Crystal	Space group	Functional	Remark	Bulk modulus B [GPa]
LaCuN	P4₂/mmc, no. 131	MACE-MPA-0 (machine-learned potential)	-	87
ordered Mg₀.₂₅Hg₀.₂₅Zn₀.₅Te	P4̄m2, no. 115	SevenNet-l3i5 (machine-learned potential)	-	39
ordered LiBa₀.₇₅Sr₀.₂₅P	C2/m, no. 12	PBEsol	-	44
LiTaPtCd	F4̄3m, no. 216	PBEsol	-	164
IrGe	P2₁3, no. 198	MACE-MPA-0 (machine-learned potential)	-	214
LaAgCdP₂	P3m1, no. 156	PET-OMAD-S (machine-learned potential)	-	75
Ca2NiPd	Fm-3m	HSE06	-	52
Nb₂BAs	P6₃/mmc, no. 194	PET-OMAD-S (machine-learned potential)	-	181
CdZnAlIn3O8	R3m	Hartree-Fock	doubtful: the cell is unstable against strain in DFT	171
CsRbLi₂ZrSe₄	P2, no. 3	PET-OMAD-S+D3(BJ) (machine-learned potential)	-	22
Sr2Sc2O2S3	C2/m	PBEsol	-	58
RhAl₃	Pm3̄n, no. 223	LDA	-	151